KSrP (F-43m, cubic) was studied in DFT-LDA, where its Poisson's ratio νH in the Hill approximation equals 0.293, its aggregate compressional wave velocity VP equals 4.381 km s⁻¹, its polycrystalline transverse sound velocity equals 2.369 km s⁻¹ and its elastic Debye temperature θD equals 249.1 K.

Ba2RhTaO6 (Fm-3m, cubic) was studied in GGA-PBEsol, where its Poisson's ratio νH in the Hill approximation equals 0.269, its aggregate compressional wave velocity VP equals 6.149 km s⁻¹, its polycrystalline transverse sound velocity equals 3.457 km s⁻¹ and its elastic Debye temperature θD equals 487.1 K.